Simulation summary

Calculations on the (11-20) surface of In3PAsSb in P3m1 (8.7 Å film) with DFT-HSE06 yield a theoretical direct band gap of 1.547 eV.
With DFT-PBEsol, we obtain for rhombohedral AlVC2 (11-20) in #160 (6.5 Å film) a CBM depth below vacuum of 3.87 eV.
Calculations on the (100) surface of monoclinic CoGe in C2/m (17.4 Å film) with DFT-PBE yield a nearest-neighbor distance averaged over all atoms of 2.382 Å, a slab thickness between the outermost nuclei of 16.00 Å and a minimum atomic pair distance r_min of 2.307 Å.
With TPSS, we obtain for neutral V_Os in B2 TiOs in #221 (32-atom cell, Os-rich) (remark: doubtful: it includes the strain energy of another functional's geometry) an E_f of 2.83 eV.
With PET-OMAD-S (machine-learned potential), we obtain for rhombohedral In2O3 (0001) (9.8 Å film) an E_surf of 1.20 J/m2.
With MACE-MPA-0 (machine-learned potential), we obtain for monoclinic InGaScAlO6 in #8 (remark: doubtful: the cell and its end members may not have kept one structure) a ΔH_mix relative to InGaAl2O6 (Cm) and InGaSc2O6 (Cm) of 13.58 meV/atom.
With PW91, we obtain for the (100) surface of RuAuGe2 in Pmn21 (5.5 Å film) (remark: doubtful: it includes the strain energy of another functional's geometry) an E_surf of 1.13 J/m2.
With PET-OMAD-S+D3(BJ) (machine-learned potential), we obtain for In2CTe in R3m an E_form of 0.53 eV per atom.
With DFT-PBEsol, we obtain for orthorhombic ZrPbSi3Ge5 in #44 (remark: doubtful: the cell and its end members may not have kept one structure) a ΔH_mix relative to Pb2Si3Ge5 (I-4m2) and Zr2Si3Ge5 (I-4m2) of 1.913 meV/atom.
With DFT-r2SCAN, we obtain for an atomically thin sheet of orthorhombic BN in #42 (4 layers) an E_vac − E_VBM of 5.90 eV.
Calculations on a neutral Sb vacancy (6-fold site) in Sr3Zn4Sb4 in C2/m (33-atom cell, from the pure elements) with DFT-r2SCAN yield an E_f of -1.16 eV.
With DFT-HSE06, we obtain for the (11-20) surface of InGaSb2 in P3m1 (6.7 Å film) a CBM depth below vacuum of 4.25 eV.
Calculations on a sheet of MnZnPCl in R3m (3 layers) with PBE+D3(BJ) (remark: not the ground state; doubtful: the k-mesh, or the interpolation on it, may be too coarse) yield a net spin moment of 1.23 μB per atom.
Calculations on hexagonal Mg3Sn (0001) in #194 (7.7 Å film) with DFT (LDA) yield an E_surf of 0.59 J/m2.
Calculations on the (10-11) surface of lonsdaleite (C) in P63/mmc (6.8 Å film, hydrogen-capped) with PBEsol+D3 (remark: doubtful: it includes the strain energy of another functional's geometry) yield a surface energy γ relative to the bulk crystal and gas-phase H2 of -0.878 J/m2.
Calculations on a (110)-oriented slab of GaAs (about 10 Å thick) with HSE06@PBE yield a theoretical direct band gap of 1.768 eV.
Calculations on orthorhombic In2SeS in #31 with PET-OMat-S (machine-learned potential) (remark: doubtful: it relaxed to a cell whose proportions differ from the given one's by over 8%; without LO-TO splitting) yield an ω_max(Γ) of 291 1/cm.
Calculations on a sheet of Sb4Se3S3 in P2/m (1 layer) with PBE+D3(BJ) yield a CBM depth below vacuum of 4.93 eV.
Calculations on orthorhombic Ti2MoWSi8 in #21 with DFT-r2SCAN yield a N(E) within ~0.4 eV of EF of 0.324 states/eV per atom.
With PBE+rVV10L, we obtain for tetragonal MnFeNi6 in #123 a N(E) within ~0.4 eV of EF of 0.824 states/eV per atom, a spin polarisation in the vicinity of the Fermi level of -21.59 % and a largest atomic spin magnetic moment of 3.227 μB.
With DFT-PBE, we obtain for WMo in Cmmm a cell volume per atom of 15.9 Å³/atom.
With r²SCAN+rVV10, we obtain for anti-K2NiF4-type Ca4P2O (100) (9.0 Å film) a theoretical direct band gap of 1.023 eV.
With vdW-DF, we obtain for monoclinic HfZrSi2 (100) in #11 (15.9 Å film) (remark: doubtful: it includes the strain energy of another functional's geometry) an E_surf of 1.69 J/m2.
With r²SCAN+rVV10, we obtain for Y3Sb2P in Immm (remark: doubtful: it includes the strain energy of another functional's geometry) a ΔH_mix relative to YSb (Fm-3m) and YP (Fm-3m) of 52.51 meV/atom.
Calculations on the (11-20) surface of Cd2PCl in R3m (6.5 Å film) with SevenNet-l3i5 (machine-learned potential) yield an E_surf of 0.24 J/m2.
With PET-OMat-S (machine-learned potential), we obtain for neutral V_Nb in 211 MAX phase Nb2AlC (32-atom cell, from the pure elements) an E_f of 3.86 eV.
With r²SCAN+D3(BJ)-ATM, we obtain for an atomically thin sheet of monoclinic MoReS4 in #12 (3 layers) a theoretical bandgap of 0.00 eV.
With DFT-PBE, we obtain for a (110)-oriented slab of TaC (about 9 Å thick, with V for the outermost Ta) a N(E) within ~0.2 eV of EF of 0.427 states/eV per atom.
With HSE06@PBE, we obtain for an atomically thin sheet of rhombohedral Mo4Se7S in #160 (1 layer) (remark: doubtful) an E_vac − E_VBM of 5.36 eV.
Calculations on cubic MoTi (110) in #221 (11.1 Å film) with WC yield a work function of 4.22 eV.
With DFT-r2SCAN, we obtain for Y2TaNbO7N in P1 (far pair) a total spin moment per cell of 2 μB and a largest atomic spin magnetic moment of 0.583 μB.
With DFT (LDA), we obtain for orthorhombic MgAl2 in #63 a N(E) within ~0.2 eV of EF of 0.413 states/eV per atom.